Calculated properties

[hybrid DFT (HSE06)] MgO in Fm-3m, Na on Mg's site next to a vacancy of Mg, charge -1, spin 1, about C2v symmetry, nucleus: Mg with 6 O at 2.02 to 2.16 Å, 2.02 Å from the atom with the most spin, mean of 2 alike (remark: the isotropic part lacks core polarization): ²⁵Mg HFC principal component Aii (smallest in magnitude) = 1.18 MHz, ²⁵Mg HFC principal component Aii (middle in magnitude) = 1.65 MHz, principal value of A(²⁵Mg) with the greatest magnitude = 1.67 MHz